Calculations on a free-standing (001) film of 2 cation layers cut from polar orthorhombic (Pca21) ZrO2 (polar axis c, with 1 × (OH⁻ added on the positive face and H⁺ added on the negative face) per 27 Å² cell) with r²SCAN+rVV10 (remark: not checked against measurements; it may have no barrier to the lower form; only metastable) yield a mean d(M–O_2c) at the P⁺ surface of 1.99 Å, an average Bader charge on O atoms bonded to 2 cations at the positively polarized surface of -1.27 e, a mean d(M–O_4c) at the P⁺ surface of 2.18 Å, an average Bader charge on O atoms bonded to 4 cations at the positively polarized surface of -1.36 e, an average M–(μ_2-OH) bond length at the P+ surface of 2.27 Å and a mean Bader charge of μ_2-OH on the face at the positive end of the polarization of -0.71 e.